diamond cubic Si, interstitial nitrogen, charge 0, Cs symmetry, local vibrational mode: the 2nd highest of 4; r2SCAN; KE(defect N)/KE(mode) 0.73; kinetic energy fraction of the mode localized on a Si neighbor at 1.73 Å from the defect N 0.14; kinetic energy fraction of the mode localized on a Si neighbor at 1.78 Å from the defect N 0.08; kinetic energy fraction of the mode localized on a Si neighbor at 1.76 Å from the defect N 0.04; tilt of the defect N atom's oscillation direction away from ⟨111⟩ 14 deg
wurtzite GaN, silicon at the gallium position adjacent to lithium at the gallium position, charge -1, Cs symmetry, local vibrational mode: the 4th highest of 5 found about its light atoms, in a phonon gap; r2SCAN (remark: further local modes may be missing); KE(defect Si)/KE(mode) 0.39; fraction of the mode's kinetic energy on one N atom 1.79 Å from the defect Si atom 0.12; fractional contribution to the mode kinetic energy from a Li atom in the neighbourhood of the defect 0.10; mode kinetic energy fraction on N at 1.80 Å from the defect Si atom (higher value of 2 such neighbors) 0.06; proportion of the vibrational mode's kinetic energy carried by an N neighbour 1.80 Å away from the Si of the defect (lesser share of 2 such neighbours) 0.04; fraction of the mode's kinetic energy on one N atom 1.72 Å from the defect Si atom 0.02
diamond-cubic Ge in Fd-3m, No. 227, substitutional silicon adjacent to substitutional nitrogen, at the measured lattice, charge 0, Cs symmetry, local vibrational mode: the 3rd highest of 5, mainly a stretch of Ge-Si; r2SCAN; KE(defect Si)/KE(mode) 0.77; kinetic energy fraction of the mode localized on a Ge neighbor at 2.42 Å from the defect Si 0.14; KE(defect N)/KE(mode) 0.05; tilt of the defect Si atom's oscillation direction away from ⟨111⟩ 5 deg
β-Si3N4, silicon-on-nitrogen antisite defect adjacent to magnesium at the silicon position, charge 0, Cs symmetry, local vibrational mode: the only one, mostly of atoms other than the defect's Si, in a phonon gap; r2SCAN; fraction of the mode's kinetic energy on one N atom 1.87 Å from the defect Si atom 0.34; fraction of the mode's kinetic energy on one N atom 2.00 Å from the defect Si atom 0.10; fraction of the mode's kinetic energy on one N atom 1.99 Å from the defect Si atom 0.10; normalised kinetic energy distribution (KED) weight of the Si atom contributing more to the mode out of 2 nearby 0.07; mode kinetic energy fraction on the smaller contributor of 2 nearby Si atoms 0.06
alpha-quartz SiO2, interstitial hydrogen adjacent to carbon at the silicon position, charge +1, C1 symmetry, local vibrational mode: the 5th highest of 6, a bend or wag of H across its bond to O, in a phonon gap; r2SCAN; KE(defect H)/KE(mode) 0.80; fractional contribution to the mode kinetic energy from a Si atom in the neighbourhood of the defect 0.07; fraction of the mode's kinetic energy on one O atom 0.97 Å from the defect H atom 0.05; vibration angle of the defect's H atom with respect to the c-axis 71 deg
2H-MoS2 in P63/mmc, No. 194, interstitial hydrogen adjacent to carbon at the sulfur position, 2H polytype, at the measured lattice, charge -1, C3v symmetry, local vibrational mode: the 5th highest of 5, mostly of atoms other than the defect's H and C, in a phonon gap; r2SCAN; squared amplitude of the normalized mass-weighted eigenvector on a Mo atom 2.12 Å from the defect C, largest of 3 such values 0.18; 2nd highest kinetic energy distribution (KED) fraction among the 3 molybdenum atoms 2.12 Å from the defect's carbon 0.17; mode KE fraction on one Mo at 2.12 Å from defect C (3rd highest of 3 values) 0.15
bixbyite In2O3, oxygen self-interstitial adjacent to interstitial hydrogen, charge -1, C3 symmetry, local vibrational mode: the highest of 5, mainly a stretch of O-H; r2SCAN; KE(defect H)/KE(mode) 0.94; KE(defect O)/KE(mode) 0.06; tilt of the defect H atom's oscillation direction away from ⟨111⟩ 0 deg
4H-SiC, titanium at the silicon position adjacent to a carbon-on-silicon antisite defect, 4H polytype, charge 0, C1 symmetry, local vibrational mode: the highest of 5 found about its light atoms, mostly of atoms other than the defect's C, in a phonon gap; r2SCAN (remark: the defect has a further local mode, which wasn't calculated); mode kinetic energy fraction on the smaller contributor of 2 nearby C atoms 0.02